Relaxed structures from a DFT study of these cases:
- an O vacancy with added H near the interface of amorphous La2O3 on amorphous SiO2
- an O vacancy near the interface of amorphous La2O3 on amorphous SiO2

They can include metastable forms and reference structures, such as a clean host or a free molecule. Learned potentials proposed many of the starting structures, and made any amorphous part.

A periodic cell (HLa36O123Si35, charge +1), relaxed in r2SCAN:
195
Lattice="11 0 0 0 11 0 0 0 26.0342" pbc="T T T"
O 4.513 5.78 0.01
La 4.907 10.446 0.019
Si 1.353 3.872 0.077
O 5.713 8.087 0.276
O 0.911 8.19 0.318
La 1.335 0.827 0.455
O 7.405 10.821 0.559
O 9.959 0.44 0.813
La 8.718 2.963 0.787
O 2.734 3.334 0.822
O 0.116 3.276 0.941
La 10.322 6.43 0.89
O 3.021 10.376 1.063
La 2.795 7.087 1.361
O 6.035 3.297 1.552
O 8.786 4.968 2.191
O 5.385 10.597 2.417
La 7.251 9.02 2.46
O 0.905 6.114 2.581
O 9.524 8.331 2.603
La 6.456 5.364 2.755
O 1.276 0.839 2.904
O 8.551 2.02 2.894
O 4.109 5.801 2.924
La 10.055 0.016 3.276
La 2.736 3.921 3.264
La 6.279 1.61 3.395
O 2.658 8.299 3.405
La 3.167 10.581 3.433
O 6.39 7.519 4.021
O 3.879 2.184 4.159
La 9.652 3.928 4.202
La 0.211 7.58 4.23
O 7.916 10.25 4.396
O 6.877 4.06 4.516
O 1.018 3.735 4.808
O 10.206 1.677 5.016
La 4.006 7.19 4.972
O 0.277 9.844 4.982
La 1.393 1.551 5.587
O 3.596 4.976 5.607
O 9.977 5.795 5.65
O 6.273 1.441 5.726
O 3.054 10.601 5.946
La 7.441 8.463 6.043
La 5.32 3.514 6.207
O 1.799 7.376 6.162
La 8.441 0.993 6.317
La 1.472 5.101 6.768
O 5.293 8.146 6.864
La 1.308 9.492 7.085
O 1.574 2.687 7.63
O 8.741 3.035 7.57
O 7.376 10.316 7.574
La 4.875 10.55 7.607
La 8.844 5.571 7.825
O 10.516 0.197 7.851
O 8.824 7.902 7.872
O 6.298 4.939 8.053
O 5.055 1.972 8.293
O 10.963 5.113 8.619
O 2.82 10.094 8.699
O 2.959 5.242 8.864
La 10.595 2.582 9.037
La 4.881 6.726 9.032
La 9.108 9.892 9.111
La 7.036 2.923 9.272
La 3.181 2.776 9.378
O 5.237 9.091 9.81
O 8.814 1.3 10.076
O 8.55 4.525 10.145
H 0.237 8.546 10.425
La 1.274 5.793 10.463
O 1.152 3.467 10.7
La 3.033 9.794 10.889
O 2.738 1.137 11.034
O 6.157 6.536 11.122
O 3.21 7.207 11.073
O 4.153 3.782 11.53
O 8.639 9.731 11.484
O 6.547 2.429 11.594
La 6.452 8.786 11.69
La 8.05 5.294 12.142
La 8.513 1.123 12.28
Si 5.381 3.175 12.423
O 5.007 10.55 12.4
La 2.009 2.503 12.62
O 10.631 6.257 12.627
La 4.257 6.082 12.778
La 10.24 8.731 12.861
O 10.986 1.382 13.022
O 1.548 9.627 13.044
O 1.907 5.029 13.107
O 5.985 4.446 13.214
O 8.843 3.311 13.283
O 4.636 2.073 13.407
O 8.194 7.582 13.433
Si 4.81 0.466 13.691
Si 0.56 5.606 13.795
O 5.676 7.705 13.88
O 9.518 10.635 14.131
O 3.38 0.138 14.39
Si 10.626 0.752 14.485
Si 2.091 10.144 14.465
O 6.147 0.334 14.635
Si 7.101 7.721 14.64
O 10.764 4.478 14.662
Si 9.476 3.464 14.752
O 0.966 6.825 14.855
O 0.939 0.065 15.193
O 10.002 2.026 15.33
O 2.565 8.847 15.33
O 3.525 6.283 15.394
O 7.329 9.113 15.45
O 8.309 4.079 15.716
O 7.373 6.545 15.722
Si 2.249 7.319 15.717
Si 6.708 10.513 15.931
O 5.647 4.685 16.197
Si 7.236 5.091 16.391
Si 4.235 5.353 16.593
O 7.825 0.375 16.722
O 3.104 4.249 16.95
O 5.439 10.27 16.904
O 2.086 7.288 17.328
O 0.956 2.859 17.748
O 4.474 6.366 17.833
O 7.594 5.141 17.982
Si 8.278 1.132 18.072
O 9.887 1.309 18.16
O 7.56 2.577 18.201
Si 2.374 3.494 18.186
Si 3.332 7.393 18.384
Si 5.176 9.863 18.442
O 3.912 8.876 18.488
O 3.396 2.334 18.642
Si 10.748 2.532 18.786
O 9.753 3.812 18.942
Si 8.131 3.925 18.91
O 6.522 9.144 19.038
O 4.817 0.189 19.296
O 7.832 0.341 19.398
O 1.971 4.512 19.388
Si 3.749 1.274 19.809
O 2.861 6.918 19.827
Si 7.59 9.887 20.016
O 0.372 2.163 20.243
O 9.04 9.187 20.234
O 2.412 0.501 20.292
O 7.594 4.057 20.428
Si 2.515 5.512 20.534
O 4.383 2.144 21.027
Si 1.087 0.984 21.106
O 3.858 4.81 21.09
O 0.337 8.196 21.194
O 0.016 10.79 21.197
Si 10.247 9.383 21.325
O 6.808 10.061 21.413
O 1.49 5.913 21.733
Si 4.382 3.514 21.881
Si 7.435 3.808 22.009
Si 1.339 7.466 22.242
O 2.869 8.069 22.244
O 5.861 3.829 22.417
O 1.624 1.518 22.539
O 8.016 2.361 22.488
O 8.124 5.002 22.834
O 9.531 9.344 22.763
Si 6.301 10.063 22.91
O 4.745 9.674 23.137
O 3.467 3.33 23.209
Si 3.869 8.338 23.465
O 6.384 0.537 23.574
O 0.812 7.748 23.743
Si 2.44 2.167 23.781
O 4.918 7.17 23.829
O 7.163 9.016 23.789
Si 7.568 1.633 23.877
Si 8.745 8.676 23.977
O 8.97 7.1 24.103
Si 8.292 5.634 24.311
O 8.816 0.828 24.544
O 1.335 2.943 24.705
O 0.963 10.327 24.722
O 3.37 1.308 24.791
O 3.026 8.626 24.836
O 7.001 2.675 24.945
Si 1.321 8.807 24.929
O 6.843 5.891 25.045
O 9.21 4.839 25.325
Si 5.518 6.813 25.323
O 9.2 9.3 25.396
La 4.869 3.511 25.665
O 1.359 5.45 25.929
Si 8.843 10.828 25.868

A periodic cell (HLa36O123Si35, charge +3), relaxed in HSE06:
195
Lattice="11 0 0 0 11 0 0 0 26.0342" pbc="T T T"
Si 1.439 3.855 0.018
O 4.604 5.826 0.088
O 0.928 8.115 0.289
O 5.682 8.165 0.285
La 1.359 0.808 0.415
O 7.424 10.869 0.571
La 10.52 6.199 0.728
O 9.957 0.551 0.813
La 8.709 2.996 0.758
O 2.764 3.289 0.823
O 0.121 3.489 0.886
O 3.037 10.354 1.071
La 2.907 7.225 1.301
O 6.074 3.423 1.516
O 8.854 5.007 2.198
O 5.385 10.761 2.427
O 1.082 6.172 2.481
La 7.274 9.192 2.5
La 6.454 5.505 2.646
O 9.57 8.715 2.735
O 1.287 0.922 2.841
O 8.524 2.146 2.935
O 4.129 5.877 2.943
La 2.642 4.105 3.204
La 10.081 0.117 3.264
La 6.185 1.801 3.317
O 2.706 8.392 3.376
La 3.162 10.665 3.403
O 6.38 7.629 3.978
La 0.352 7.782 3.993
O 3.767 2.336 4.17
La 9.475 3.942 4.209
O 6.873 4.294 4.481
O 7.908 10.294 4.515
O 0.908 3.928 4.789
O 0.457 9.995 4.855
La 4.007 7.243 4.951
O 10.204 1.762 5.061
La 1.46 1.706 5.444
O 6.359 1.698 5.601
O 3.561 5.082 5.648
O 9.849 6.145 5.658
La 7.416 8.457 6.004
O 3.088 10.705 6.019
O 1.703 7.439 6.067
La 8.37 1.004 6.24
La 5.333 3.658 6.172
H 9.879 6.883 6.288
La 1.469 5.19 6.767
O 5.283 8.141 6.873
La 1.3 9.576 6.987
O 7.311 10.327 7.539
O 1.556 2.693 7.565
O 8.706 3.081 7.61
La 4.814 10.461 7.668
O 8.91 7.888 7.809
O 10.488 0.118 7.932
O 6.256 4.933 8.12
La 8.694 5.535 8.107
O 5.056 1.932 8.256
O 10.914 5.149 8.618
O 2.79 9.759 8.74
O 2.923 5.223 8.847
La 10.593 2.489 8.915
La 4.808 6.745 9.091
La 8.965 9.924 9.066
La 3.18 2.771 9.288
La 6.98 2.836 9.275
O 5.299 9.098 9.862
O 8.763 1.262 10.039
O 8.445 4.54 10.207
La 1.271 5.641 10.471
O 1.135 3.37 10.611
O 2.769 1.089 10.911
La 3.145 9.787 10.927
O 3.159 7.17 11.053
O 6.118 6.557 11.153
O 4.124 3.751 11.469
O 8.793 9.584 11.504
O 6.534 2.414 11.594
La 6.514 8.754 11.742
La 7.969 5.264 12.222
La 8.544 1.156 12.259
Si 5.339 3.153 12.384
O 5.091 10.54 12.415
La 2.026 2.432 12.533
O 10.632 6.342 12.57
La 4.21 6.07 12.784
O 10.989 1.414 13.037
O 1.833 4.98 13.041
O 1.447 9.573 12.952
O 5.913 4.431 13.183
La 10.105 8.736 13.205
O 8.798 3.275 13.301
O 4.585 2.057 13.357
O 8.12 7.503 13.511
Si 4.78 0.462 13.682
Si 0.523 5.63 13.739
O 5.613 7.692 13.871
O 9.41 10.773 14.147
O 3.27 0.134 14.211
Si 2.023 10.101 14.364
Si 10.598 0.814 14.5
O 10.662 4.567 14.608
O 6.026 0.369 14.719
Si 6.998 7.706 14.694
Si 9.437 3.499 14.765
O 0.953 6.836 14.803
O 0.855 10.967 15.134
O 2.563 8.825 15.211
O 10.043 2.101 15.355
O 3.485 6.249 15.371
O 7.277 9.149 15.385
O 8.252 4.129 15.685
Si 2.238 7.318 15.679
O 7.25 6.578 15.812
Si 6.642 10.517 15.966
O 5.598 4.662 16.212
Si 7.174 5.091 16.429
Si 4.183 5.33 16.597
O 7.767 0.364 16.75
O 5.398 10.191 16.931
O 3.051 4.237 16.95
O 2.066 7.345 17.279
O 0.935 2.815 17.755
O 4.417 6.367 17.81
O 7.57 5.115 17.999
Si 8.248 1.11 18.103
O 9.855 1.288 18.159
O 7.537 2.556 18.239
Si 2.351 3.453 18.187
Si 3.284 7.392 18.377
O 3.886 8.855 18.55
Si 5.158 9.825 18.483
O 3.396 2.302 18.606
Si 10.725 2.501 18.794
O 9.738 3.785 18.945
Si 8.121 3.907 18.928
O 6.513 9.108 19.051
O 4.822 0.172 19.306
O 7.824 0.301 19.419
O 1.955 4.446 19.408
Si 3.75 1.264 19.792
O 2.777 6.877 19.79
Si 7.591 9.84 20.022
O 0.347 2.13 20.248
O 9.044 9.151 20.232
O 2.414 0.5 20.276
O 7.591 4.077 20.44
Si 2.483 5.478 20.526
O 4.378 2.155 20.998
Si 1.087 0.956 21.092
O 3.837 4.811 21.096
O 0.353 8.177 21.182
O 0.027 10.758 21.185
Si 10.257 9.355 21.31
O 6.812 9.995 21.42
O 1.482 5.891 21.739
Si 4.377 3.513 21.862
Si 7.418 3.863 22.016
Si 1.356 7.449 22.221
O 2.892 8.042 22.241
O 5.844 3.846 22.417
O 1.637 1.47 22.531
O 8.017 2.439 22.531
O 8.065 5.1 22.818
O 9.551 9.326 22.756
Si 6.331 10.034 22.918
O 3.483 3.29 23.206
O 4.775 9.658 23.178
Si 3.881 8.325 23.464
O 6.427 0.518 23.554
O 0.826 7.739 23.721
Si 2.471 2.111 23.754
O 7.196 8.998 23.809
Si 7.556 1.66 23.878
O 4.921 7.157 23.856
Si 8.785 8.7 23.997
O 9.041 7.127 24.186
Si 8.296 5.687 24.297
O 8.823 0.909 24.566
O 1.367 2.866 24.708
O 3.396 1.263 24.78
O 3.027 8.617 24.828
O 0.965 10.297 24.762
Si 1.325 8.775 24.912
O 6.941 2.653 24.971
O 6.892 5.979 25.09
O 9.188 4.797 25.258
Si 5.553 6.874 25.343
O 9.229 9.381 25.391
La 4.87 3.578 25.623
O 1.546 5.42 25.796
Si 8.858 10.892 25.869
La 4.916 10.502 26.025

A periodic cell (HLa36O123Si35, charge +2, net moment 1 μB), relaxed in HSE06:
195
Lattice="11 0 0 0 11 0 0 0 26.0342" pbc="T T T"
Si 1.422 3.865 0.033
La 4.896 10.494 0.008
O 4.587 5.815 0.056
O 0.927 8.122 0.293
O 5.675 8.156 0.273
La 1.342 0.822 0.437
O 7.409 10.874 0.559
O 9.944 0.544 0.811
La 8.693 3.005 0.76
O 2.745 3.294 0.836
La 10.495 6.223 0.759
O 0.102 3.477 0.887
O 3.017 10.377 1.072
La 2.888 7.181 1.319
O 6.083 3.393 1.533
O 8.837 5.02 2.19
O 5.376 10.732 2.414
O 1.05 6.166 2.495
La 7.267 9.168 2.479
La 6.459 5.474 2.692
O 9.56 8.688 2.741
O 1.27 0.918 2.853
O 8.545 2.157 2.91
O 4.122 5.851 2.932
La 10.05 0.11 3.274
La 2.676 4.043 3.252
La 6.223 1.736 3.363
O 2.697 8.381 3.374
La 3.159 10.678 3.418
O 6.373 7.616 3.96
La 0.359 7.785 4.024
O 3.829 2.27 4.11
La 9.506 3.939 4.203
O 7.863 10.369 4.441
O 6.914 4.273 4.514
O 0.926 3.874 4.8
O 0.416 9.995 4.892
La 3.992 7.228 4.957
O 10.171 1.762 5.053
La 1.399 1.651 5.505
O 3.567 5.036 5.623
O 9.96 6.078 5.649
O 6.343 1.67 5.651
La 7.37 8.514 5.995
O 3.065 10.702 5.981
O 1.745 7.433 6.071
La 5.358 3.651 6.212
H 9.81 6.844 6.231
La 8.39 1.02 6.304
La 1.46 5.174 6.772
O 5.248 8.165 6.848
La 1.293 9.55 7.031
O 1.554 2.696 7.577
O 8.681 3.094 7.613
O 7.326 10.327 7.562
O 8.878 7.864 7.653
La 4.804 10.509 7.653
O 10.466 0.161 7.853
O 6.261 4.942 8.121
La 8.698 5.546 8.114
O 5.046 1.974 8.267
O 10.899 5.073 8.601
O 2.799 9.952 8.696
O 2.903 5.246 8.843
La 10.59 2.541 8.951
La 4.799 6.745 9.106
La 9.047 9.883 9.06
La 3.158 2.779 9.321
La 6.982 2.843 9.303
O 5.212 9.079 9.844
O 8.793 1.288 10.027
O 8.434 4.541 10.218
La 1.243 5.719 10.469
O 1.123 3.413 10.639
O 2.727 1.11 10.941
La 3.025 9.787 10.899
O 6.116 6.558 11.148
O 3.176 7.146 11.065
O 8.627 9.708 11.445
O 4.146 3.737 11.473
O 6.516 2.341 11.606
La 6.435 8.79 11.73
La 8.555 1.133 12.241
La 7.987 5.297 12.23
Si 5.346 3.12 12.394
O 4.948 10.5 12.437
La 1.997 2.461 12.554
O 10.602 6.256 12.64
La 4.23 6.05 12.784
La 10.169 8.716 12.907
O 10.997 1.385 13.042
O 1.482 9.602 13.015
O 1.863 4.988 13.065
O 5.94 4.398 13.178
O 8.824 3.295 13.277
O 4.568 2.043 13.376
O 8.15 7.584 13.45
Si 4.742 0.445 13.707
Si 0.538 5.581 13.787
O 5.647 7.665 13.88
O 9.465 10.662 14.078
O 3.283 0.143 14.357
Si 2.028 10.109 14.442
Si 10.593 0.743 14.486
O 6.053 0.336 14.672
Si 9.454 3.45 14.749
O 10.74 4.458 14.651
Si 7.056 7.719 14.662
O 0.962 6.782 14.851
O 0.859 10.982 15.195
O 9.972 2.013 15.328
O 2.545 8.812 15.275
O 3.509 6.255 15.389
O 7.274 9.128 15.433
O 8.284 4.089 15.688
O 7.353 6.55 15.737
Si 2.238 7.295 15.708
Si 6.654 10.519 15.95
O 5.639 4.686 16.201
Si 7.225 5.091 16.398
Si 4.221 5.34 16.6
O 7.779 0.382 16.725
O 5.406 10.246 16.931
O 3.099 4.234 16.96
O 2.081 7.299 17.314
O 0.954 2.83 17.751
O 4.455 6.366 17.824
O 7.606 5.132 17.976
Si 8.262 1.124 18.077
O 9.87 1.3 18.154
O 7.555 2.571 18.225
Si 2.369 3.469 18.188
Si 3.315 7.386 18.384
O 3.899 8.861 18.523
Si 5.164 9.842 18.47
O 3.399 2.314 18.634
Si 10.742 2.512 18.785
O 9.758 3.797 18.94
Si 8.141 3.923 18.912
O 6.515 9.12 19.043
O 4.819 0.172 19.319
O 7.829 0.314 19.392
O 1.963 4.478 19.394
Si 3.752 1.265 19.808
O 2.832 6.891 19.814
Si 7.593 9.86 20.01
O 0.363 2.144 20.243
O 9.045 9.17 20.228
O 2.415 0.499 20.289
O 7.608 4.089 20.425
Si 2.493 5.492 20.529
O 4.382 2.146 21.019
Si 1.09 0.971 21.099
O 3.829 4.799 21.105
O 0.348 8.195 21.182
O 0.024 10.778 21.189
Si 10.254 9.374 21.311
O 6.816 10.025 21.408
O 1.481 5.91 21.731
Si 4.382 3.51 21.874
Si 7.43 3.869 22.002
Si 1.352 7.466 22.223
O 2.884 8.064 22.238
O 5.855 3.856 22.396
O 1.637 1.492 22.536
O 8.022 2.442 22.517
O 8.079 5.1 22.808
O 9.546 9.347 22.753
Si 6.324 10.055 22.905
O 3.497 3.293 23.222
O 4.769 9.673 23.154
O 6.418 0.538 23.541
Si 3.877 8.344 23.459
O 0.826 7.752 23.723
Si 2.47 2.125 23.769
O 4.914 7.172 23.842
O 7.187 9.015 23.792
Si 7.553 1.672 23.869
Si 8.774 8.712 23.988
O 9.029 7.139 24.157
Si 8.295 5.694 24.289
O 8.814 0.911 24.558
O 1.365 2.887 24.711
O 3.386 1.27 24.792
O 3.027 8.636 24.824
O 0.957 10.307 24.767
Si 1.325 8.787 24.921
O 6.94 2.674 24.953
O 6.885 5.984 25.068
O 9.19 4.819 25.258
Si 5.541 6.869 25.329
O 9.213 9.382 25.387
La 4.865 3.557 25.67
O 1.523 5.43 25.817
Si 8.844 10.897 25.864

A periodic cell (HLa36O123Si35, net moment 1 μB), relaxed in HSE06:
195
Lattice="11 0 0 0 11 0 0 0 26.0342" pbc="T T T"
Si 1.351 3.884 0.084
La 4.881 10.467 0.059
O 5.68 8.129 0.263
O 0.95 8.192 0.316
La 1.314 0.861 0.475
O 7.389 10.824 0.565
O 9.948 0.429 0.837
La 8.717 3.014 0.811
O 2.718 3.344 0.849
O 0.107 3.24 0.89
La 10.318 6.476 0.942
O 3.005 10.458 1.086
La 2.792 7.064 1.406
O 6.066 3.33 1.556
O 8.81 4.961 2.235
O 5.371 10.628 2.418
La 7.227 9.039 2.46
O 0.905 6.186 2.608
O 9.466 8.259 2.571
La 6.47 5.385 2.776
O 1.261 0.859 2.925
O 8.56 2.047 2.878
O 4.104 5.754 2.929
La 10.045 0.041 3.296
La 2.737 3.883 3.321
La 6.299 1.614 3.395
O 2.776 8.325 3.389
La 3.15 10.612 3.452
O 6.361 7.535 3.99
O 3.96 2.187 4.114
La 9.578 3.903 4.285
La 0.117 7.549 4.278
O 7.896 10.264 4.362
O 6.899 4.137 4.529
O 0.99 3.694 4.824
O 0.258 9.799 4.924
O 10.149 1.643 5.036
La 3.977 7.157 4.968
O 3.565 4.93 5.6
La 1.315 1.538 5.661
O 6.37 1.535 5.687
O 10.008 5.758 5.674
La 7.364 8.533 6.014
O 2.965 10.678 5.984
O 1.764 7.351 6.108
La 5.345 3.538 6.199
La 8.446 0.988 6.404
La 1.431 5.098 6.758
O 5.219 8.174 6.838
La 1.24 9.453 7.073
O 8.734 3.09 7.514
O 8.933 7.985 7.592
O 7.298 10.309 7.604
O 1.498 2.707 7.659
La 4.791 10.495 7.676
O 10.492 0.092 7.788
La 8.842 5.665 7.883
O 6.283 4.965 8.059
O 5.002 1.996 8.241
O 10.944 5.161 8.614
O 2.775 9.917 8.687
O 2.918 5.275 8.851
La 10.536 2.705 9.076
La 4.818 6.732 9.059
La 9.076 9.821 9.089
La 7.014 2.925 9.217
La 3.152 2.827 9.347
O 5.189 9.083 9.804
O 8.801 1.336 9.969
O 8.583 4.416 10.111
H 0.317 8.721 10.385
La 1.233 5.843 10.478
O 1.14 3.523 10.691
O 2.707 1.142 10.944
La 2.967 9.774 10.892
O 6.047 6.512 11.123
O 3.159 7.194 11.083
O 6.512 2.391 11.52
O 4.14 3.769 11.493
O 8.535 9.909 11.462
La 6.46 8.776 11.651
La 8.066 5.377 12.029
La 8.537 1.192 12.187
Si 5.379 3.159 12.368
O 4.962 10.497 12.41
La 2.025 2.51 12.566
O 10.688 6.278 12.654
La 10.165 8.739 12.701
La 4.272 6.066 12.763
O 0.006 1.437 12.987
O 1.491 9.623 13.02
O 5.993 4.425 13.146
O 1.931 5.008 13.146
O 8.847 3.404 13.228
O 4.625 2.056 13.35
O 8.193 7.612 13.43
Si 4.762 0.452 13.667
Si 0.589 5.607 13.823
O 5.687 7.694 13.862
O 9.497 10.674 14.017
O 3.303 0.171 14.334
Si 10.594 0.774 14.417
Si 2.028 10.156 14.432
Si 7.101 7.743 14.628
O 6.057 0.338 14.661
Si 9.461 3.502 14.703
O 10.767 4.489 14.676
O 0.993 6.796 14.908
O 0.88 0.073 15.163
O 9.947 2.041 15.259
O 2.535 8.878 15.31
O 3.555 6.335 15.419
O 7.304 9.142 15.437
O 8.305 4.107 15.693
O 7.385 6.587 15.733
Si 2.262 7.351 15.726
Si 6.678 10.531 15.925
O 5.664 4.732 16.213
Si 7.258 5.127 16.383
Si 4.257 5.403 16.609
O 7.799 0.416 16.693
O 5.45 10.264 16.941
O 3.13 4.299 16.976
O 2.114 7.348 17.339
O 0.988 2.877 17.744
O 4.492 6.409 17.855
Si 8.292 1.161 18.032
O 7.629 5.163 17.975
O 9.9 1.342 18.113
O 7.582 2.604 18.206
Si 2.397 3.522 18.19
Si 3.346 7.427 18.403
Si 5.193 9.882 18.478
O 3.42 2.36 18.634
O 3.928 8.903 18.553
Si 10.767 2.547 18.762
O 9.786 3.831 18.921
Si 8.167 3.95 18.902
O 6.531 9.162 19.085
O 4.84 0.222 19.31
O 7.871 0.352 19.352
O 1.981 4.516 19.408
Si 3.773 1.311 19.808
O 2.853 6.929 19.829
Si 7.618 9.927 20.02
O 0.372 2.166 20.224
O 9.062 9.22 20.243
O 2.438 0.547 20.295
O 7.663 4.083 20.431
Si 2.512 5.531 20.543
O 4.407 2.189 21.013
Si 1.109 1.016 21.105
O 3.852 4.84 21.109
O 0.34 8.217 21.201
O 0.058 10.808 21.197
Si 10.268 9.416 21.33
O 6.858 10.164 21.415
O 1.492 5.943 21.741
Si 4.409 3.549 21.879
Si 7.469 3.841 22.009
Si 1.35 7.497 22.246
O 2.873 8.105 22.23
O 5.891 3.884 22.372
O 1.643 1.563 22.533
O 8.018 2.391 22.511
O 8.155 5.022 22.85
O 9.553 9.402 22.765
Si 6.316 10.11 22.898
O 4.762 9.707 23.075
O 3.521 3.335 23.216
Si 3.875 8.393 23.444
O 6.388 0.566 23.595
O 0.841 7.787 23.746
O 7.173 9.042 23.749
Si 2.466 2.197 23.784
O 4.902 7.215 23.819
Si 7.557 1.674 23.903
Si 8.752 8.717 23.958
O 8.989 7.144 24.051
Si 8.3 5.694 24.312
O 8.803 0.88 24.584
O 1.371 2.997 24.689
O 3.369 1.333 24.803
O 3.044 8.711 24.809
O 0.953 10.352 24.757
Si 1.341 8.84 24.942
O 6.977 2.718 24.954
O 6.851 5.982 25.017
Si 5.505 6.857 25.308
O 9.189 4.923 25.364
O 9.182 9.334 25.382
La 4.856 3.531 25.729
Si 8.827 10.851 25.885
O 1.345 5.46 25.98
O 4.521 5.804 26.023

A periodic cell (HLa36O123Si35, charge -1), relaxed in HSE06:
195
Lattice="11 0 0 0 11 0 0 0 26.0342" pbc="T T T"
Si 1.328 3.884 0.095
La 4.869 10.45 0.063
O 5.656 8.109 0.246
O 0.943 8.187 0.316
La 1.289 0.855 0.48
O 7.37 10.806 0.547
O 9.929 0.413 0.831
La 8.69 3.012 0.824
O 0.086 3.228 0.89
O 2.696 3.347 0.857
La 10.296 6.489 0.987
O 2.988 10.46 1.065
La 2.772 7.028 1.416
O 6.083 3.314 1.555
O 8.787 4.972 2.242
O 5.362 10.593 2.4
La 7.215 9.015 2.453
O 0.875 6.168 2.628
O 9.475 8.293 2.59
La 6.463 5.344 2.822
O 1.225 0.833 2.904
O 8.557 2.039 2.86
O 4.096 5.733 2.909
La 10.017 0.023 3.305
La 2.746 3.843 3.348
La 6.307 1.556 3.44
O 2.726 8.306 3.387
La 3.135 10.623 3.443
O 3.977 2.117 3.99
O 6.36 7.503 3.977
La 9.61 3.915 4.289
La 0.171 7.582 4.325
O 7.838 10.301 4.308
O 6.943 4.073 4.555
O 1.007 3.644 4.856
O 10.103 1.654 5.023
La 3.967 7.168 4.968
O 0.228 9.818 4.994
O 3.606 4.909 5.583
La 1.24 1.478 5.715
O 6.262 1.458 5.75
O 10.047 5.762 5.675
O 3.003 10.67 5.899
La 7.337 8.542 6.017
O 1.8 7.366 6.132
La 5.395 3.575 6.259
La 8.43 1.018 6.437
La 1.472 5.076 6.785
O 5.193 8.218 6.776
La 1.304 9.483 7.171
O 8.704 3.102 7.512
La 4.835 10.633 7.531
O 8.805 7.951 7.631
O 7.313 10.322 7.578
O 10.478 0.136 7.727
O 1.502 2.678 7.663
La 8.878 5.668 7.907
O 6.332 5.002 8.032
O 5.041 2.066 8.252
O 10.974 5.08 8.606
O 2.848 10.381 8.651
O 2.955 5.205 8.828
La 10.546 2.697 9.09
La 4.822 6.714 9.076
La 9.103 9.799 9.096
La 7.029 2.963 9.268
La 3.13 2.701 9.383
O 5.156 9.027 9.789
O 8.784 1.361 9.95
O 8.61 4.445 10.116
La 1.306 5.829 10.451
O 1.154 3.46 10.707
H 8.794 7.477 10.752
La 2.996 9.811 10.819
O 2.771 1.134 11.078
O 6.074 6.48 11.115
O 3.224 7.118 11.051
O 8.506 9.971 11.442
O 6.524 2.385 11.545
O 4.156 3.758 11.503
La 6.493 8.755 11.611
La 8.107 5.425 12.039
La 8.55 1.193 12.181
Si 5.39 3.156 12.389
O 5.017 10.488 12.401
La 2.027 2.523 12.62
La 10.165 8.723 12.617
O 10.683 6.262 12.665
La 4.3 6.057 12.761
O 0.004 1.443 12.992
O 1.503 9.584 13.004
O 8.855 3.416 13.237
O 6.003 4.421 13.169
O 1.946 5.019 13.155
O 4.642 2.051 13.375
O 8.207 7.633 13.457
Si 4.779 0.439 13.65
Si 0.594 5.602 13.826
O 5.697 7.703 13.861
O 9.507 10.655 14.007
O 3.322 0.138 14.315
Si 10.598 0.756 14.408
Si 2.037 10.133 14.404
Si 7.106 7.751 14.636
O 6.063 0.332 14.668
Si 9.476 3.491 14.705
O 10.793 4.465 14.684
O 0.996 6.776 14.928
O 0.899 0.065 15.142
O 9.948 2.022 15.263
O 2.541 8.867 15.31
O 3.567 6.329 15.431
O 7.291 9.129 15.485
O 8.328 4.101 15.712
O 7.381 6.578 15.732
Si 2.268 7.343 15.725
Si 6.673 10.532 15.933
O 5.673 4.717 16.23
Si 7.27 5.121 16.381
Si 4.267 5.396 16.614
O 7.798 0.415 16.702
O 3.139 4.29 16.983
O 5.44 10.292 16.956
O 2.121 7.343 17.341
O 0.991 2.871 17.749
O 4.497 6.398 17.866
Si 8.291 1.163 18.035
O 7.636 5.167 17.979
O 9.9 1.339 18.123
O 7.585 2.606 18.21
Si 2.4 3.517 18.192
Si 3.35 7.42 18.402
Si 5.19 9.884 18.483
O 3.418 2.351 18.642
O 3.933 8.896 18.558
Si 10.768 2.545 18.765
O 9.79 3.832 18.924
Si 8.17 3.953 18.903
O 6.532 9.165 19.082
O 4.834 0.213 19.335
O 7.867 0.36 19.359
O 1.98 4.511 19.41
Si 3.768 1.307 19.82
O 2.85 6.927 19.829
Si 7.616 9.931 20.018
O 0.369 2.167 20.23
O 9.06 9.225 20.235
O 2.43 0.544 20.306
O 7.667 4.081 20.433
Si 2.508 5.53 20.543
O 4.398 2.19 21.023
Si 1.103 1.018 21.114
O 3.849 4.842 21.111
O 0.326 8.213 21.201
O 0.053 10.808 21.203
Si 10.259 9.417 21.331
O 6.857 10.159 21.413
O 1.481 5.939 21.735
Si 4.402 3.552 21.886
Si 7.467 3.83 22.01
Si 1.336 7.492 22.246
O 2.856 8.104 22.219
O 5.888 3.886 22.365
O 1.633 1.571 22.539
O 8.005 2.374 22.502
O 9.535 9.406 22.76
O 8.163 4.999 22.856
Si 6.301 10.108 22.893
O 4.747 9.702 23.05
O 3.509 3.345 23.217
Si 3.861 8.392 23.432
O 6.366 0.564 23.584
O 0.829 7.779 23.744
O 7.157 9.043 23.746
Si 2.454 2.209 23.793
O 4.888 7.212 23.797
Si 7.542 1.664 23.899
O 8.969 7.139 24.014
Si 8.736 8.712 23.951
Si 8.292 5.691 24.313
O 8.786 0.859 24.57
O 1.357 3.008 24.69
O 0.936 10.344 24.746
O 3.36 1.343 24.804
O 3.033 8.709 24.796
O 6.966 2.712 24.944
Si 1.33 8.835 24.943
O 6.834 5.977 24.996
Si 5.482 6.841 25.29
O 9.178 4.941 25.379
O 9.169 9.317 25.377
La 4.843 3.509 25.763
Si 8.811 10.837 25.879
O 1.316 5.46 25.992
O 4.491 5.784 25.985
